First-principles data

formula & functional & remark & log10 of the rate of crossing the barrier through the sheet in s⁻¹ (from where it lands, 25 °C) & log10 of the rate of crossing the barrier through the sheet in s⁻¹ (from where it lands, 400 °C) \\
\hline
one Se atom on a free-standing hexagonal BN monolayer with one N atom and its three nearest neighbours removed and each of the 6 pore-edge atoms saturated by one H & transition-state theory on HSE06-D3(BJ) on r2SCAN+rVV10 geometries & not checked against measurements; the atom probably desorbs more easily than it passes; rough, by a factor of ten or more; no tunnelling & -16.5 & -0.6 \\
one F atom on free-standing monolayer 1H-WSe2 with two Se vacancies, one in each face and as close as they can be & transition-state theory on rev-vdW-DF2 on r2SCAN+rVV10 geometries & not checked against measurements; bonds of the sheet break open; only between two bound sites, not for getting free; leaving the opening costs more; rough, by a factor of ten or more; no tunnelling & -23.3 & -3.1 \\
one Se atom on free-standing graphene with a divacancy whose 4 rim atoms each carry one H & transition-state theory on rev-vdW-DF2 on r2SCAN+rVV10 geometries & not checked against measurements; the atom probably desorbs more easily than it passes; rough, by a factor of ten or more; no tunnelling & -21.1 & -2.7 \\
one Cl atom on a suspended h-BN monolayer with a V_B whose 3 rim atoms are O-substituted & transition-state theory on rev-vdW-DF2 on r2SCAN+rVV10 geometries & not checked against measurements; bonds of the sheet break open; the atom probably desorbs more easily than it passes; rough, by a factor of ten or more; no tunnelling & -47.4 & -14.9 \\